Ga2VZr6, film, in (10-10) orientation,, about 13 Å thick, orientation given in the ordered crystal's axes, with aluminum in place of the outermost gallium by optPBE-vdW => work function Φ 3.8 eV
Zn2Ag3CuSi2Te8 (space group C2, #5) by r2SCAN (remark: doubtful: it includes the strain energy of another functional's geometry) => E_f -0.2 eV per atom